Computed values

When amorphous Si95La5 oxynitride with 20% N is calculated with r²SCAN (remark: a learned potential made the glass), the computed band gap including tail states is 3.47 eV.

We ran r2SCAN+rVV10 on a-Ta–Al–Ba–O (17.2 at.% Ta, 11.3 at.% Al, 5.8 at.% Ba and 65.7 at.% O) (remark: a learned potential made the glass) and found that its density is 6.211 g/cc, its tensile modulus is 84.0 GPa, its average cation coordination is 5.72, its average bond distance is 2.142 Å and its E_form is -3.17 eV/atom.

When amorphous Ta73Ti17Si10 oxide is calculated with r²SCAN (remark: a learned potential made the glass), the DC dielectric constant is 18.1.

We ran r2SCAN with HSE06's shift on a-Si–Zr–B–O–N (28.3 at.% Si, 5.6 at.% Zr, 3.4 at.% B, 42.7 at.% O and 20.1 at.% N) (remark: a learned potential made the glass) and found that its computed Tauc optical gap is 4.30 eV and its index of refraction at 633 nm is 1.789.

When amorphous Si90Mg10 oxynitride with 25% N is calculated with r²SCAN (remark: a learned potential made the glass), the DC dielectric constant is 5.37.

When a-Al–Si–Ba–O–N (26.1 at.% Al, 12.6 at.% Si, 3.4 at.% Ba, 38.2 at.% O and 19.7 at.% N) is calculated with r²SCAN (remark: a learned potential made the glass), the DC dielectric constant is 8.86.

When amorphous Hf87Mg13 oxynitride with 26% N is calculated with r²SCAN (remark: a learned potential made the glass), the DC dielectric constant is 22.4.